## CaPb2Te3 in Immm, (010) surface, 9.6 Å film
vdW-DF3-opt1 results
remark: doubtful: it includes the strain energy of another functional's geometry
surface energy γ: 0.4 J m⁻²

## WCrO4 in Cmmm
r2SCAN+rVV10 results
remark: not the ground state
electronic density of states near the Fermi level (within about 0.4 eV): 0.198 states/eV per atom
near-E$_{F}$ spin polarization: 20.01 %
largest local magnetic moment (spin contribution): 2.560 μ_B